{"formula": "reaction Al(CH3)3Cl* + Rh(CO)2* → Al(CH3)2Cl* + Rh(CH3)(CO)2* on the Al/Rh-terminated RhAl(110) surface", "xc": "rev-vdW-DF2", "Al-C distance in the transition state (breaking bond) [Å]": 3.50, "C-Rh distance in the transition state (forming bond) [Å]": 2.14, "magnitude of the transition state's imaginary frequency (rigid slab) [cm-1]": 62, "net Bader charge on the adsorbate in the transition state [e]": -1.12, "zero-point correction to the forward barrier [eV]": 0.00}
{"formula": "the reaction Al(C2H5)3I* + TiI3* → Al(C2H5)2I* + Ti(C2H5)I3* on Al-terminated Al3Ti(110)", "xc": "rev-vdW-DF2", "remark": "the barrier may be too low, as DFT didn't follow the whole path", "Al-C distance in the transition state (breaking bond) [Å]": 2.83, "C-Ti distance in the transition state (forming bond) [Å]": 3.21, "magnitude of the transition state's imaginary frequency (rigid slab) [cm-1]": 36, "net Bader charge on the adsorbate in the transition state [e]": -1.54, "zero-point correction to the forward barrier [eV]": 0.00}
{"formula": "reaction Al(MeCp)(CH3)* → Al(CH3)* + (MeCp)* on Al/Sc-terminated Al3Sc(111)", "xc": "rev-vdW-DF2", "remark": "the saddle has no imaginary mode on a rigid slab", "Al-C distance in the transition state (breaking bond) [Å]": 2.27, "net Bader charge on the adsorbate in the transition state [e]": -0.37, "zero-point correction to the forward barrier [eV]": 0.00}
{"formula": "reaction Al(CH3CH(CH2)CH3)(Cp)* → Al(CH3CH(CH2)CH3)* + (Cp)* on Al-terminated RuAl(100)", "xc": "rev-vdW-DF2", "Al-C distance in the transition state (breaking bond) [Å]": 2.83, "magnitude of the transition state's imaginary frequency (rigid slab) [cm-1]": 172, "net Bader charge on the adsorbate in the transition state [e]": -0.93, "zero-point correction to the forward barrier [eV]": -0.02}